Computed values

- glassy GeS2, reaction S-S + HBr → S-Br + H-S of one molecule with one S-S bond, at one 2.06 Å bond picked for a low transition state, with the attacked S bonded to 1 S and 1 Ge, and the leaving S to 2 S at an angle of 107° to the bond, in the product: r2SCAN+rVV10 (remark: a learned potential made the glass) S(attacked)–S(leaving) distance 3.28 Å, distance from the molecule-derived Br to the attacked S site 2.28 Å, d(Br_molecule–H_transferred) 3.44 Å, d(S_leaving–H_transferred) 1.36 Å